Calculated properties

(100)-oriented marcasite-type RuN2 surface, 4.1 Å thick film
functional: MACE-MPA-0 (machine-learned potential)
surface formation energy: 1.09 J m-2

W2Cr3V3 [R-3m]
functional: MACE-MPA-0 (machine-learned potential)
formation energy from the elements: -0.02 eV per atom